First-principles data

Q: What does r2SCAN give for Mo15Sn2Se19 (R-3c) (-2% biaxial strain in the (0001) plane)?
A: The elastic strain energy is 3.477 meV per atom and the mean biaxial stress (tension positive) is -1.256 GPa.

Task: estimate the MACE-MPA-0 (machine-learned potential) result for CoAg6Al (P4/mmm) (+1.5% biaxial strain in the (001) plane).
Answer: elastic strain energy 1.912 meV per atom and mean biaxial stress (tension positive) 1.152 GPa

Q: What does HSE06 give for CsGeSbI6 (P312)?
A: The computed band gap is 3.05 eV.

Task: estimate the GAM result for CdSnTe2 (P4/mmm) (on the lattice of PbSnTe2).
Answer: electronic DOS in a window of about ±0.2 eV centered on the Fermi energy 0.312 states/eV per atom, average Fermi velocity 4.522 10⁵ m/s, isotropic shear modulus μ (Hill approximation) 12.51 GPa, Young's modulus (Voigt–Reuss–Hill average) 30.75 GPa, stiffness matrix element C11 36.92 GPa and stiffness matrix element C12 8.04 GPa